Calculated properties

compound; theory; remark; result
B2 TmTl(110) deposited on trigonal HfS₂(0001); r2SCAN+rVV10 with HSE06 band edges; "this method failed a lab check: a barrier's change between two metals on one substrate; 4f levels left out"; "n-type SBH 0.239 eV; p-type SBH 1.61 eV"
WSSe monolayer (Se side down) on a Ru(0001) electrode; r2SCAN+rVV10 with HSE06 band edges; this method failed a lab check: a barrier's change between two contacts, against spectra; "n-type SBH 0.986 eV; p-type SBH 0.944 eV"
Fddd TiGe2(010) on R-3m RbLaS2(0001); r2SCAN+rVV10 with HSE06 band edges; this method failed a lab check: a barrier's change between two metals on one substrate; "n-type SBH 3.08 eV; p-type SBH 0.352 eV"
face-centered cubic Ag(111) deposited on orthorhombic BiTaO₄(010); r2SCAN+rVV10 with HSE06 band edges; this method failed a lab check: a barrier's change between two metals on one substrate; "n-type SBH 1.82 eV; p-type SBH 2.40 eV"
Mo(110) on HfO2(001) (baddeleyite structure); r2SCAN+rVV10 with HSE06 band edges; -; n-type SBH 1.54 eV
NaCl-type LaBi(100) deposited on cubic AlAs(110); r2SCAN+rVV10 with HSE06 band edges; this method failed a lab check: a barrier's change between two metals on one substrate; "n-type SBH 0.644 eV; p-type SBH 1.34 eV"
Fm-3m Al(110) on Cmc21 Ca3Ti2O7(100), fit 3; r2SCAN+rVV10 with HSE06 band edges; this method failed a lab check: a barrier's change between two metals on one substrate; "n-type SBH 0.186 eV; p-type SBH 3.85 eV"
cubic HoTe(100) deposited on defect chalcopyrite ZnIn₂Te₄(100); r2SCAN+rVV10 with HSE06 band edges; "this method failed a lab check: a barrier's change between two metals on one substrate; 4f levels left out"; "n-type SBH 0.327 eV; p-type SBH 1.12 eV"
hexagonal Sc₅Si₃(101̄0) deposited on cubic La₂O₃(110); r2SCAN+rVV10 with HSE06 band edges; this method failed a lab check: a barrier's change between two metals on one substrate; "n-type SBH 0.611 eV; p-type SBH 4.30 eV"
a-Al₀.₉Lu₀.₁O₁.₅ on a GaN substrate; r2SCAN with hybrid band edges; "a learned potential made the glass; this method failed a lab check: barrier for electrons"; conduction band offset (CBO, Al₀.₉Lu₀.₁O₁.₅ relative to GaN) 2.38 eV
TiSi₂(010) (Cmcm) deposited on cubic InP(110); r2SCAN+rVV10 with HSE06 band edges; this method failed a lab check: a barrier's change between two metals on one substrate; "n-type SBH 0.446 eV; p-type SBH 0.936 eV"
Ag(001) in contact with BeAl₂O₄(101) (olivine structure); r2SCAN+rVV10 with HSE06 band edges; -; n-type SBH 4.62 eV
hexagonal Co(0001) deposited on cubic C(111); r2SCAN+rVV10 with HSE06 band edges; this method failed a lab check: a barrier's change between two metals on one substrate; "n-type SBH 4.51 eV; p-type SBH 0.794 eV"
α-Ta(110) deposited on monoclinic Zn₂V₂O₇(110); r2SCAN+rVV10 with HSE06 band edges; this method failed a lab check: a barrier's change between two metals on one substrate; "n-type SBH 0.277 eV; p-type SBH 3.18 eV"
PtGe in contact with Si(001); r2SCAN with HSE06 band edges; -; "n-type SBH 0.551 eV; p-type SBH 0.568 eV"
body-centered cubic K(110) deposited on β-Mg₂Si(111); r2SCAN+rVV10 with HSE06 band edges; this method failed a lab check: a barrier's change between two metals on one substrate; "n-type SBH -0.115 eV; p-type SBH 0.652 eV"